First-principles data

r²SCAN+rVV10 run on HNMe2 adsorbed on α-cristobalite SiO2(101) with 4.9 F per nm², non-dissociative adsorption, θ = 0.61 nm⁻² finished: net Bader charge on the adsorbate = 0.09 e, vacuum level shift on adsorption = -0.84 eV
transition-state theory on RPBE run on single Cu adatom on Zn-substituted Co(0001) (Zn in 1/4 of the top layer) (remark: not checked against measurements; the added element's arrangement is assumed) finished: rate per path of hopping in the easiest direction (25 °C) = 2e+06 s⁻¹, rate per path of hopping in the easiest direction (100 °C) = 3.1e+07 s⁻¹, rate per path of hopping in the easiest direction (250 °C) = 7.3e+08 s⁻¹, rate per path of hopping in the easiest direction (400 °C) = 4.2e+09 s⁻¹